Crystal, Symmetry, System, Theory, Result
orthorhombic Mn2Co2GaGe, "Pmc21, No. 26", -, DFT-r2SCAN, crystallographic density D_x 8.07 g cm⁻³; decomposition energy (negative if stable) 72 meV atom⁻¹; cohesion energy 3.96 eV/atom; DOS(E_F) 0.46 per eV per atom
Nd2TeSe, R3m, -, r2SCAN+rVV10, crystallographic density D_x 7.08 g cm⁻³; decomposition energy (negative if stable) -11 meV atom⁻¹; DOS(E_F) 0.16 per eV per atom
orthorhombic SmPtSn, "Pnma, No. 62", -, DFT-r2SCAN, crystallographic density D_x 11.35 g cm⁻³; decomposition energy (negative if stable) 10 meV atom⁻¹; DOS(E_F) 0.48 per eV per atom
ZnGa2SiN4, I-42m, -, DFT-r2SCAN, crystallographic density D_x 5.56 g cm⁻³; decomposition energy (negative if stable) 11 meV atom⁻¹; cohesion energy 4.67 eV/atom
orthorhombic Ti2VIn, "Cmcm, No. 63", -, DFT-r2SCAN, crystallographic density D_x 6.16 g cm⁻³; decomposition energy (negative if stable) 22 meV atom⁻¹; cohesion energy 4.28 eV/atom; DOS(E_F) 0.35 per eV per atom
TaTe3, Cmcm, -, r2SCAN+rVV10, crystallographic density D_x 8.67 g cm⁻³; decomposition energy (negative if stable) 16 meV atom⁻¹; cohesion energy 4.24 eV/atom; DOS(E_F) 0.43 per eV per atom
orthorhombic SrSnS3, "Pnma, No. 62", -, DFT-r2SCAN, crystallographic density D_x 4.37 g cm⁻³; decomposition energy (negative if stable) 4 meV atom⁻¹; cohesion energy 4.06 eV/atom
rhombohedral ZnIn2GeO6, "R3, No. 146", -, DFT-r2SCAN, crystallographic density D_x 6.87 g cm⁻³; decomposition energy (negative if stable) 45 meV atom⁻¹; cohesion energy 4.46 eV/atom
monoclinic Ni7Cu3, "C2/m, No. 12", -, DFT-r2SCAN, crystallographic density D_x 9.30 g cm⁻³; decomposition energy (negative if stable) 55 meV atom⁻¹; cohesion energy 4.37 eV/atom; DOS(E_F) 0.78 per eV per atom
monoclinic HfNF, "P21/c, No. 14", spin polarization neglected, DFT-r2SCAN, crystallographic density D_x 9.45 g cm⁻³; cohesion energy 6.86 eV/atom
triclinic Fe4Ti2O9, "P1, No. 1", -, r2SCAN+U, crystallographic density D_x 4.90 g cm⁻³; decomposition energy (negative if stable) 7 meV atom⁻¹
orthorhombic Ag2AuInBi2, "Cmcm, No. 63", -, r2SCAN+rVV10, crystallographic density D_x 10.79 g cm⁻³; decomposition energy (negative if stable) 112 meV atom⁻¹; cohesion energy 2.96 eV/atom; DOS(E_F) 0.35 per eV per atom